DFT results

rVV10 gives La2InSbTe6 [Cm] a formation energy per atom of -0.8 eV per atom.